Computed values

- SnGeBi2Se5 in Cm: r²SCAN a-axis lattice constant 13.30 angstrom, b 5.871 angstrom, unit-cell edge length c 9.390 angstrom
- Pt3Al in I4/mcm, W substituting for Pt (site 1 of 2), 16.7% W: r²SCAN a-axis lattice constant 5.561 angstrom, unit-cell edge length c 7.740 angstrom, average distance from the dopant site to its 12 nearest neighbors 2.766 angstrom, change in average atomic volume 1.396 %
- CaRu2BGe2 in P4/mmm, Cu substituting for Ru, 1 in 8: r²SCAN a-axis lattice constant 4.145 angstrom, unit-cell edge length c 5.508 angstrom, average distance from the dopant site to its 2 nearest neighbors 2.046 angstrom, change in average atomic volume -0.107 %
- 2H-YCuO2 in P6_3/mmc, ruthenium atom occupying an yttrium lattice site, 1 in 8: r²SCAN a-axis lattice constant 3.484 angstrom, unit-cell edge length c 11.32 angstrom, average distance from the dopant site to its 6 nearest neighbors 2.143 angstrom, change in average atomic volume -2.827 %
- ScTiPd2 in P4/mmm: r²SCAN a-axis lattice constant 3.170 angstrom, unit-cell edge length c 6.726 angstrom, mass density 7.511 g/cm³, average distance from each atom to its closest neighbor 2.749 angstrom, smallest interatomic separation 2.691 angstrom
- NaRhSe2 in R-3m, cobalt atom occupying a rhodium lattice site, 1 in 7: r²SCAN a-axis lattice constant 3.756 angstrom, unit-cell edge length c 19.71 angstrom, average distance from the dopant site to its 6 nearest neighbors 2.439 angstrom, change in average atomic volume -1.062 %
- PtAg3 in Pm-3m, calcium atom occupying a silver lattice site, 1 in 24: r²SCAN a-axis lattice constant 4.069 angstrom, average distance from the dopant site to its 12 nearest neighbors 2.921 angstrom, change in average atomic volume 1.304 %
- Y5Ge6 in Cmmm, gallium atom occupying a germanium lattice site (9-fold site), 16.7% Ga: r²SCAN a-axis lattice constant 3.989 angstrom, b 29.14 angstrom, unit-cell edge length c 4.263 angstrom, average distance from the dopant site to its 9 nearest neighbors 2.960 angstrom, change in average atomic volume 0.770 %
- GaAl5P5As in Pm: r²SCAN a-axis lattice constant 6.743 angstrom, b 3.896 angstrom, unit-cell edge length c 9.541 angstrom
- LiPd2 in Fd-3m: r²SCAN a-axis lattice constant 7.345 angstrom
- RbK2LaBr6 in R3: r²SCAN a-axis lattice constant 8.218 angstrom, unit-cell edge length c 21.42 angstrom
- Cu2RhSe4 in P2/m, P substituting for Se (next to 2 Cu and 2 Rh), 1 in 16: r²SCAN a-axis lattice constant 5.960 angstrom, b 3.866 angstrom, unit-cell edge length c 6.204 angstrom, average distance from the dopant site to its 4 nearest neighbors 2.352 angstrom, change in average atomic volume -1.511 %
- YScCTe in P63mc: r²SCAN a-axis lattice constant 3.733 angstrom, unit-cell edge length c 13.53 angstrom, mass density 5.565 g/cm³, average distance from each atom to its closest neighbor 2.599 angstrom, smallest interatomic separation 2.463 angstrom
- HfZrCoNi in Amm2: r²SCAN a-axis lattice constant 4.059 angstrom, b 3.216 angstrom, unit-cell edge length c 9.805 angstrom, mass density 10.05 g/cm³, average distance from each atom to its closest neighbor 2.635 angstrom, smallest interatomic separation 2.626 angstrom
- ScHf5N5 in P-1, carbon atom occupying a nitrogen lattice site (site 2 of 3), 1 in 15: r²SCAN a-axis lattice constant 4.530 angstrom, b 5.540 angstrom, unit-cell edge length c 6.394 angstrom, average distance from the dopant site to its 6 nearest neighbors 2.256 angstrom, change in average atomic volume 0.573 %
- BaCu4P2 in C2/m, selenium atom occupying a phosphorus lattice site, 1 in 10: r²SCAN a-axis lattice constant 3.962 angstrom, b 15.28 angstrom, unit-cell edge length c 4.034 angstrom, average distance from the dopant site to its 4 nearest neighbors 2.466 angstrom, change in average atomic volume 0.809 %
- dicalcium stannate (Ca2SnO4) in Pbam, palladium atom occupying a tin lattice site, 1 in 4: r²SCAN a-axis lattice constant 5.742 angstrom, b 9.653 angstrom, unit-cell edge length c 3.248 angstrom, average distance from the dopant site to its 6 nearest neighbors 2.059 angstrom, change in average atomic volume -1.223 %
- Mg2ScCu in P4mm, Zn substituting for Mg (4-fold site), 25% Zn: r²SCAN a-axis lattice constant 3.117 angstrom, unit-cell edge length c 7.570 angstrom, average distance from the dopant site to its 4 nearest neighbors 2.617 angstrom, change in average atomic volume -5.965 %
- PdCu in R-3m: r²SCAN a-axis lattice constant 2.707 angstrom, unit-cell edge length c 12.64 angstrom
- Mo3Ge4Si2 in C2/m, indium atom occupying a germanium lattice site (next to 3 Ge, 5 Mo and 2 Si), 1 in 12: r²SCAN a-axis lattice constant 8.787 angstrom, b 3.286 angstrom, unit-cell edge length c 9.903 angstrom, average distance from the dopant site to its 10 nearest neighbors 2.770 angstrom, change in average atomic volume 1.758 %
- ScPt2Ag in I4/mmm, hafnium atom occupying a scandium lattice site, 1 in 8: r²SCAN a-axis lattice constant 4.120 angstrom, unit-cell edge length c 7.771 angstrom, average distance from the dopant site to its 12 nearest neighbors 2.857 angstrom, change in average atomic volume 0.113 %
- LuAl3C3 in P6_3/mmc: r²SCAN a-axis lattice constant 3.388 angstrom, unit-cell edge length c 17.04 angstrom
- MnGeCl4 in C2/m: r²SCAN+rVV10 a-axis lattice constant 11.79 angstrom, b 3.751 angstrom, unit-cell edge length c 6.615 angstrom
- Zn3S2Se in P3m1: r²SCAN a-axis lattice constant 3.874 angstrom, unit-cell edge length c 9.494 angstrom